DFT results

compound	symmetry	system	method	remark	result
Hf2GaN	P6_3/mmc	-	HSE06	-	mean density of states in a window of roughly ±0.2 eV centred on E_F 0.255 states/eV per atom
AgCu2AsTe4	I-42m	(001)-plane biaxial strain: -1.6%	MS0	-	mean density of states in a window of roughly ±0.2 eV centred on E_F 0.239 states/eV per atom
MnAuNi	I4mm	-	HSE06	not the ground state	mean density of states in a window of roughly ±0.2 eV centred on E_F 0.395 states/eV per atom; spin polarisation in the vicinity of the Fermi level -39.32 %; largest single-site spin moment (m_max) 4.203 μB
TiNbMo	Imma	-	WC	-	mean density of states in a window of roughly ±0.2 eV centred on E_F 1.137 states/eV per atom